According to r²SCAN+D3(BJ), C2H8ClNOGe (P-1) (under an applied pressure of 4.5 GPa) has an average electron effective mass of 1.22 m₀.
According to HSE06, carbon disulfide (P42/mnm) (under an applied pressure of 2 GPa) has an average electron effective mass of 0.80 m₀.